When one Pb atom adsorbed on Si(111) with each topmost Si atom capped by a single F is calculated with r²SCAN+rVV10 (remark: the adatom is metastable, as it's lower once it enters or rearranges the surface; an idealized termination), the d(ad–F), shortest, most stable site is 2.51 angstrom, the vertical adatom height in the most favourable adsorption site, referenced to the clean surface's outermost atom is 0.97 angstrom and the size of the adatom's Hirshfeld spin moment at its lowest-energy binding site is 0.00 μB.